Simulation summary

Crystal  Space group  Case  Method  Result
HfAu5  P-62m  -  HISS  lowest optical phonon at the zone centre (negative if imaginary) 56.42 cm⁻¹
LaLuY2O6  Pm  uniaxial [100] strain of +0.5%  GGA-PBEsol  lowest optical phonon at the zone centre (negative if imaginary) 80.66 cm⁻¹; mean electronic relative permittivity 4.645; long-wavelength refractive index (mean over directions) 2.155